{"formula": "Ag2BiO3", "sg": "Pnn2", "xc": "DFT (r2SCAN)", "⟨q_Bader⟩(Ag) [e]": 0.56, "⟨q_Bader⟩(Bi) [e]": 2.25, "⟨q_Bader⟩(O) [e]": -1.12}
{"formula": "La2MgSb4", "sg": "P-4m2", "xc": "r²SCAN+rVV10", "⟨q_Bader⟩(La) [e]": 1.53, "⟨q_Bader⟩(Mg) [e]": 1.51, "⟨q_Bader⟩(Sb) [e]": -1.15}
{"formula": "Sr2Pt4P3", "sg": "I-4m2", "xc": "DFT (r2SCAN)", "⟨q_Bader⟩(Sr) [e]": 1.43, "⟨q_Bader⟩(Pt) [e]": -0.53, "⟨q_Bader⟩(P) [e]": -0.25}
{"formula": "CaLaRu2Si4", "sg": "Pm", "xc": "DFT (r2SCAN)", "⟨q_Bader⟩(Ca) [e]": 1.38, "⟨q_Bader⟩(La) [e]": 1.46, "⟨q_Bader⟩(Ru) [e]": -1.23, "⟨q_Bader⟩(Si) [e]": -0.10}
{"formula": "SrAl2SiO6", "sg": "C2/c", "xc": "DFT (r2SCAN)", "⟨q_Bader⟩(Sr) [e]": 1.66, "⟨q_Bader⟩(Al) [e]": 2.57, "⟨q_Bader⟩(Si) [e]": 3.34, "⟨q_Bader⟩(O) [e]": -1.69}
{"formula": "La2Pd3ZnGe4", "sg": "P-4m2", "xc": "DFT (r2SCAN)", "⟨q_Bader⟩(La) [e]": 1.59, "⟨q_Bader⟩(Pd) [e]": -0.80, "⟨q_Bader⟩(Zn) [e]": 0.12, "⟨q_Bader⟩(Ge) [e]": -0.22}
{"formula": "Fe4Ni7Pd", "sg": "P-1", "xc": "DFT (r2SCAN)", "⟨q_Bader⟩(Fe) [e]": 0.39, "⟨q_Bader⟩(Ni) [e]": -0.16, "⟨q_Bader⟩(Pd) [e]": -0.48}
{"formula": "Li3Ta12O31", "sg": "Pm", "xc": "DFT (r2SCAN)", "⟨q_Bader⟩(Li) [e]": 0.91, "⟨q_Bader⟩(Ta) [e]": 3.02, "⟨q_Bader⟩(O) [e]": -1.26}
{"formula": "La2NiS", "sg": "Cmcm", "xc": "DFT (r2SCAN)", "⟨q_Bader⟩(La) [e]": 1.37, "⟨q_Bader⟩(Ni) [e]": -1.18, "⟨q_Bader⟩(S) [e]": -1.57}
{"formula": "Cs4CuSb2Br12", "sg": "C2/m", "xc": "r²SCAN+U+rVV10", "⟨q_Bader⟩(Cs) [e]": 0.86, "⟨q_Bader⟩(Cu) [e]": 0.67, "⟨q_Bader⟩(Sb) [e]": 1.44, "⟨q_Bader⟩(Br) [e]": -0.58}
{"formula": "CsCeMo2O8", "sg": "P-3m1", "xc": "r²SCAN+U", "⟨q_Bader⟩(Cs) [e]": 0.91, "⟨q_Bader⟩(Ce) [e]": 2.28, "⟨q_Bader⟩(Mo) [e]": 2.76, "⟨q_Bader⟩(O) [e]": -1.09}
{"formula": "V2O(PO4)2", "sg": "Pnma", "xc": "r²SCAN+U", "⟨q_Bader⟩(V) [e]": 2.28, "⟨q_Bader⟩(P) [e]": 3.89, "⟨q_Bader⟩(O) [e]": -1.37}
{"formula": "Fe25Si9", "sg": "P-3", "xc": "DFT (r2SCAN)", "⟨q_Bader⟩(Fe) [e]": 0.07, "⟨q_Bader⟩(Si) [e]": -0.20}
{"formula": "Cs2AgScI6", "sg": "Fm-3m", "xc": "r²SCAN+rVV10", "⟨q_Bader⟩(Cs) [e]": 0.85, "⟨q_Bader⟩(Ag) [e]": 0.45, "⟨q_Bader⟩(Sc) [e]": 1.79, "⟨q_Bader⟩(I) [e]": -0.66}
{"formula": "AgAu2SnTe4", "sg": "I-42m", "xc": "r²SCAN+rVV10", "⟨q_Bader⟩(Ag) [e]": 0.11, "⟨q_Bader⟩(Au) [e]": -0.26, "⟨q_Bader⟩(Sn) [e]": 0.74, "⟨q_Bader⟩(Te) [e]": -0.08}
{"formula": "Y2Co2SnSiC", "sg": "Cm", "xc": "DFT (r2SCAN)", "⟨q_Bader⟩(Y) [e]": 1.70, "⟨q_Bader⟩(Co) [e]": -0.29, "⟨q_Bader⟩(Sn) [e]": -0.76, "⟨q_Bader⟩(Si) [e]": -0.67, "⟨q_Bader⟩(C) [e]": -1.39}